Simulation summary

scandium orthoaluminate (ScAlO3) (space group R-3, No. 148) / G0W0 from r²SCAN / computed minimum direct band gap (G0W0+SOC) 7.65 eV / computed Eg,dir − Eg (G0W0+SOC) 0.10 eV
AgNbO3 (space group R3c) / G0W0 from r²SCAN (with r²SCAN's spin-orbit coupling added) / computed minimum direct band gap (G0W0+SOC) 3.57 eV / computed Eg,dir − Eg (G0W0+SOC) 0.03 eV
Si2BP (space group I-42d, No. 122) / G0W0 from r²SCAN / computed minimum direct band gap (G0W0+SOC) 1.07 eV / computed Eg,dir − Eg (G0W0+SOC) 0.00 eV
calcite LuBO3 (space group R-3c) / G0W0 from r²SCAN (with r²SCAN's spin-orbit coupling added) / computed minimum direct band gap (G0W0+SOC) 8.22 eV / computed Eg,dir − Eg (G0W0+SOC) 0.33 eV
K2CaBi2 intermetallic (space group P4/mbm, No. 127) / G0W0 from r²SCAN (with r²SCAN's spin-orbit coupling added) / computed minimum direct band gap (G0W0+SOC) 0.42 eV / computed Eg,dir − Eg (G0W0+SOC) 0.02 eV
B2SbP (space group I-42d, No. 122) / G0W0 from r²SCAN (with r²SCAN's spin-orbit coupling added) / computed minimum direct band gap (G0W0+SOC) 1.65 eV / computed Eg,dir − Eg (G0W0+SOC) 0.05 eV
cesium germanide CsGe (space group C2/c, No. 15) / G0W0 from r²SCAN (with r²SCAN's spin-orbit coupling added) / computed minimum direct band gap (G0W0+SOC) 2.38 eV / computed Eg,dir − Eg (G0W0+SOC) 0.02 eV
phosphoryl nitride (PON) (space group P212121, No. 19) / G0W0 from r²SCAN / computed minimum direct band gap (G0W0+SOC) 8.02 eV / computed Eg,dir − Eg (G0W0+SOC) 0.00 eV